1. tetragonal Fe2B (space group I4/mcm), (001) surface: r²SCAN surface formation energy 2.80 J/m²
2. AlW (space group P4/nmm): PBEsol+DMFT at 600 K with a fixed double counting magnetic-ion contribution to the states at the poorer edge of the DMFT gap (0 if there is no gap or a wide band sets it) 0.00 %
3. ordered ZnSe0.75S0.25 (space group P-43m): HSE calculated minimum direct band gap 2.51 eV, calculated electronic band gap Eg with SOC included 2.39 eV, D_calc 4.93 g/cc, signed distance to the hull of all other phases (positive above) 8 meV/atom
4. bayerite (alumina trihydrate): r²SCAN+rVV10 E_f -1.91 eV atom⁻¹; vs experiment: Al(OH)3 (gibbsite, P21/c): formation enthalpy = -1293 kJ/mol (298 K)
5. vanadium monoxide (space group Pmmn): PBEsol+DMFT at 600 K magnetic-ion contribution to the states at the poorer edge of the DMFT gap (0 if there is no gap or a wide band sets it) 92 %
6. BaCa2P2 (space group P-3m1): the RPA on formation and cohesion (on r²SCAN's orbitals) RPA atomization energy per atom 3.62 eV atom⁻¹, formation energy E_f at the RPA level -1.30 eV atom⁻¹
7. B2C6Ca (space group Fmm2): r²SCAN+rVV10 shear modulus of elasticity 89 GPa, Young's modulus (Y) 221 GPa
8. F8OV2 (space group P2/c): HSE calculated Eg 4.00 eV
9. aluminum monoxycarbide (space group R-3m): r²SCAN net magnetization 0.00 μB per atom
10. Ag3SbS3 (space group P21/c): HSE modulus of elasticity (HSE06) 24 GPa, shear modulus of elasticity 10 GPa, bulk modulus of elasticity 19 GPa, smallest directional shear modulus 6.6 GPa, ratio of minimum linear compressibility to volume compressibility 27.7 %
11. CoPt3O6 (space group Cmmm): r²SCAN+U shear modulus of elasticity 81 GPa, Young's modulus (Y) 217 GPa
12. Ag3F14Hf2 (space group C2/m): HSE calculated Eg 2.79 eV
13. Cu5FeO8 (space group F-43m): r²SCAN+U E_f -0.80 eV atom⁻¹
14. Br2Ca3Si (space group C2/m): AFQMC on cohesion (against r²SCAN) AFQMC correction to the cohesive energy -0.13 eV atom⁻¹
15. Cl2Hg3Te2 (space group I213): r²SCAN+rVV10 net magnetization 0.00 μB per atom
16. GdFeAl4 (space group Pmma), (211) surface: r²SCAN surface formation energy 1.43 J/m²